Simulation summary

When CaNiAg4 (P-6m2) is calculated with LDA, the density of states within about 0.2 eV of the Fermi level is 0.392 states/eV per atom.

We ran PBEsol+SOC on A15 V3Sn (Pm-3n) (-0.5% strain applied along the [110] axis) and found that its density of states within about 0.2 eV of the Fermi level is 1.636 states/eV per atom.

We ran BEEF-vdW on Mg4Bi (P-3m1) (remark: doubtful) and found that its density of states within about 0.2 eV of the Fermi level is 0.475 states/eV per atom.

We ran HSE06 on SrNi2As2 (I4/mmm) (+3% biaxial strain in the (100) plane) and found that its density of states within about 0.2 eV of the Fermi level is 0.391 states/eV per atom, its energy relative to the unstrained cell is 14.98 meV/atom and its mean in-plane stress, positive in tension is 4.260 GPa.

When LiIn2BiS2 (I-4m2) is calculated with GAM, the density of states within about 0.2 eV of the Fermi level is 0.199 states/eV per atom.

We ran AM05 on Zr2Pt3Al (R-3m) and found that its density of states within about 0.2 eV of the Fermi level is 1.071 states/eV per atom.

When Ti2TaCN2 (Imm2) is calculated with HSE03, the density of states within about 0.2 eV of the Fermi level is 0.289 states/eV per atom.

We ran rev-vdW-DF2 on MoPt2-type WPt2 (4 GPa) and found that its density of states within about 0.2 eV of the Fermi level is 0.553 states/eV per atom and its mean Fermi velocity is 5.692 10⁵ m/s.

We ran r²SCAN on Y3AsTe2 (P-3m1) (+1.5% biaxial strain parallel to (0001), zero out-of-plane strain) and found that its density of states within about 0.2 eV of the Fermi level is 0.456 states/eV per atom, its energy relative to the unstrained cell is 5.911 meV/atom and its mean in-plane stress, positive in tension is 2.177 GPa.

We ran r²SCAN on Ti2Pt2NiCuAl2 (P-4m2) and found that its density of states within about 0.2 eV of the Fermi level is 0.599 states/eV per atom.

When LaZrSi (P4/nmm) is calculated with optB86b-vdW, the density of states within about 0.2 eV of the Fermi level is 1.288 states/eV per atom.

We ran r2SCAN+SOC on Mg4PdAg2 (R-3m) and found that its density of states within about 0.2 eV of the Fermi level is 0.354 states/eV per atom.